DFT results

r²SCAN predicts that Hf2InTe4 (P2/m) (+1% uniaxial strain along [010]) has a cell parameter a of 6.922 Å, a b-axis length of 4.035 Å, a c-axis length of 8.537 Å, a density of 6.841 g cm⁻³, a ⟨d_NN⟩ of 2.966 Å and a shortest In nearest-neighbour distance of 3.379 Å.